Calculated properties

| Crystal | Space group | System | Theory | Remark | Result |
|---|---|---|---|---|---|
| sodalite-type Ca4Al6O13 | - | Rh substitutional on Al, 1 in 12 | rev-vdW-DF2 | - | net spin moment of the cell 2.001 μB; largest spin moment on one atom 1.252 μB |
| 2H-CuAlO2 | #194 | Pd substitutional on Cu, 1 in 8 | HLE17 | - | net spin moment of the cell 1.044 μB; largest spin moment on one atom 0.502 μB |
| RbP2H3O6 | #2 | Si substitutional on P (site 2 of 2), 1 in 4 | r2SCAN+rVV10 | - | net spin moment of the cell 1 μB; largest spin moment on one atom 0.119 μB |
| K2AlH5 | #123 | Pb substitutional on Al, 1 in 4 | MGGAC | - | net spin moment of the cell 0.963 μB; largest spin moment on one atom 0.207 μB |
| Na2LiTlCl6 | R3 | neutral Na-on-Tl antisite, 40-atom cell | PBEsol | - | net spin moment of the cell 2 μB; largest spin moment on one atom 0.438 μB |
| karrooite (MgTi2O5) | #63 | Te substitutional on Mg, 1 in 6 | r2SCAN | - | net spin moment of the cell 2 μB; largest spin moment on one atom 0.212 μB |
| BaCaZnS3 | #63 | neutral Zn-site vacancy, 36-atom cell | HSEsol | - | net spin moment of the cell 2 μB; largest spin moment on one atom 0.359 μB |
| rocksalt CrN | #225 | Mg substitutional on Cr, 1 in 16 | PBEsol | not the ground state; doubtful | net spin moment of the cell 28.16 μB |
| geikielite (MgTiO3) | - | Na substitutional on Mg, 1 in 8 | r2SCAN | - | net spin moment of the cell 1 μB; largest spin moment on one atom 0.108 μB |
| BiGaO3 | #26 | Ge substitutional on Bi, 1 in 6 | r2SCAN | - | net spin moment of the cell 1 μB; largest spin moment on one atom 0.176 μB |
| tetragonal zircon BiVO4 | I41/amd | Ni substituting for Bi, 1 in 8 | r2SCAN+rVV10 | - | net spin moment of the cell 3 μB; largest spin moment on one atom 1.937 μB |
| ZnO | #160 | neutral Zn-site vacancy (site 3 of 3), 24-atom cell | r2SCAN+D3(BJ) | - | net spin moment of the cell 1.993 μB; largest spin moment on one atom 0.371 μB |
| chalcopyrite CuAlTe2 | - | Fe substitutional on Cu, 1 in 8 | PBEsol | - | net spin moment of the cell 3 μB; largest spin moment on one atom 2.584 μB |
| fcc Co | - | substitutional Pb, 1 in 27 | MS-B86bl | doubtful | net spin moment of the cell 45.33 μB |
| TiMo4S8Se2 | - | Re substitutional on Mo (site 2 of 4) in a sheet, 1 in 8 | r2SCAN | doubtful | net spin moment of the cell 0.333 μB; largest spin moment on one atom 0.095 μB |
| Cs3PdH5 | #127 | neutral Pd-site vacancy, 36-atom cell | r2SCAN | - | net spin moment of the cell 0.000 μB; largest spin moment on one atom 0.000 μB |
| KNa2LaCl6 | #146 | Pb substitutional on Na (site 1 of 2), 1 in 6 | BLYP | - | net spin moment of the cell 1 μB; largest spin moment on one atom 0.298 μB |
| NaAlPO4F | C2/c | Ge substituting for P, 1 in 4 | LDA | - | net spin moment of the cell 1 μB; largest spin moment on one atom 0.345 μB |
| TlFeF6 | #148 | neutral F self-interstitial, 32-atom cell | TASK | - | net spin moment of the cell 19 μB; largest spin moment on one atom 4.380 μB |
| ScTaFe4 | #216 | Hf substitutional on Ta, 1 in 4 | MS-B86bl | doubtful | net spin moment of the cell 27 μB |
| MgVPd14 | P4/mmm | Ag substituting for Pd (site 1 of 5), 1 in 28 | MS0 | doubtful | net spin moment of the cell 0.190 μB |
| HfSnPt2Se8 | #10 | Cr substitutional on Pt (site 2 of 2), 1 in 4 | vdW-DF2 | doubtful: the moment doesn't fit the electron count, so bands are partly filled on this k-mesh | net spin moment of the cell 2.836 μB; largest spin moment on one atom 2.850 μB |
| BeCd4Se5 | #82 | P substitutional on Se (next to 4 Cd), 1 in 15 | PBEsol | doubtful | net spin moment of the cell 0.001 μB; largest spin moment on one atom 0.000 μB |
| ZrO2 | #137 | Ag substitutional on Zr, 6.25% Ag | PBEsol | - | net spin moment of the cell 0.998 μB; largest spin moment on one atom 0.288 μB |